r2SCAN+rVV10 predicts that the (110) surface of Fe2Al [I41/amd] (7.6 Å film) has a density of states within about 0.2 eV of the Fermi level of 0.538 states/eV per atom, a spin polarisation near the Fermi level of -40.06 % and a largest spin moment on one atom of 2.976 μB.